DFT results

amorphous HfO2 with 6.7 OH per nm², reaction [C6H6N]* + Hf(MeCp)2Me(OMe) → Me* + [C6H6N]Hf(MeCp)2(OMe) (Hf(MeCp)2Me(OMe) = methoxo(methyl)bis(methylcyclopentadienyl)hafnium) at a full inhibitor layer of aniline (bound by aniline + OH* → C6H6N* + H2O; 4.2 per nm²), 1.19 nm² cell | optB88-vdW//r2SCAN+rVV10 (remark: not checked against measurements; a higher saddle may lie on the way; from a constrained structure, not a true saddle; one patch of a glass that a learned potential made) | transition-state energy (relative to the separated reactants): 1.55 eV | activation barrier (from the adsorbed state): 2.56 eV
CO on NiAl(110) with mixed Al/Ni termination, 0.94 nm² surface supercell | optB88-vdW//rev-vdW-DF2 (remark: not checked against measurements; a forced packing, past saturation; lies above a mixture of thinner and denser layers in rev-vdW-DF2) | mean adsorption energy per adsorbate (negative if bound) (13.8 per nm²): -0.71 eV
splitting of the Si–O linkage of Si(NHSiH3)(OSiH3)(OH)-OSiH3 (a molecular model of silicon oxynitride) by the F⁻ anion in aqueous media, 3 extra explicit H2O, [etchant] = 1 M, associative pathway | ωB97M-V/SMD//B3LYP-D4 (remark: this method missed its lab check; the change with temperature is unreliable) | Gibbs energy barrier at 80 °C (largest rise from the reactants or any minimum reached first): 79.2 kJ/mol | log10 of the Eyring rate per bond in s⁻¹ (80 °C, 1 mol/L of etchant): 1.2
clean copper (111) surface, reaction HfCp(NMe2)3 → Hf(C5H5)(NMe2)2* + NMe2* (HfCp(NMe2)3 = (cyclopentadienyl)tris(dimethylamido)hafnium) at a full inhibitor layer of hexanethiol (bound by HexSH → C6H13S* + ½ H2; 6.1 per nm²), less one molecule per cell,, in-plane cell area 1.48 nm², pressure of the gas 10 Pa | transition-state theory on optB88-vdW//r2SCAN+rVV10 (remark: not checked against measurements; a lower path may exist; a surface atom is drawn up, over an unknown barrier; from a constrained structure, not a true saddle; the inhibitors move aside, over an unknown barrier; with estimated vibrations) | log10 of the rate constant of the reaction from the adsorbed state in s⁻¹ (250 °C): -65.2